{"formula": "antiferrodistortive SrTiO3", "case": "iridium substituting for titanium (IrTi), charge 0, spin 1/2, about C1 symmetry, nucleus: Sr with 12 O at 2.65 to 2.87 Å, 3.38 Å from the atom with the most spin", "xc": "DD-PBE0 on HSE06 geometries", "remark": "some of the distortion may be the host's own; the sign means little, as η is near 1", "quadrupole coupling eQVzz/h of ⁸⁷Sr [MHz]": -5.64}
{"formula": "monoclinic HfO2", "sg": "P2_1/c, #14", "case": "strontium substituting for hafnium (SrHf), charge -1, spin 1/2, about C1 symmetry, nucleus: Sr with 7 O at 2.28 to 2.48 Å, part of the defect, 2.38 Å from the atom with the most spin", "xc": "HSE", "remark": "this charge is never the stable one", "quadrupole coupling eQVzz/h of ⁸⁷Sr [MHz]": 78.3, "field-gradient asymmetry η": 0.83, "net spin on the atom (in its Voronoi cell) [electrons]": 0.018, "net s spin on the atom (in its PAW sphere) [electrons]": 0.007, "net p spin on the atom (in its PAW sphere) [electrons]": 0.010, "net d spin on the atom (in its PAW sphere) [electrons]": 0.009}